First-principles data

Calculations on AlB<sub>2</sub>N<sub>3</sub> (I-4m2, tetragonal) (+1% biaxial strain parallel to (001)) with DFT (PBEsol) yield a computed band-gap energy of 3.05 eV.

With r2SCAN+SOC, we obtain for Cs2ZnF5 (P4/mmm) a computed band-gap energy of 0.00 eV.

With DFT-LDA, we obtain for ordered Sn<sub>0.25</sub>Si<sub>0.75</sub> (R3m, rhombohedral) (remark: doubtful: the gap is so narrow that the bands may be crossed or inverted) a computed band-gap energy of 0.02 eV.

Calculations on KCdCl<sub>2</sub>Br (P4/mmm, tetragonal) with r2SCANh yield a computed band-gap energy of 2.84 eV.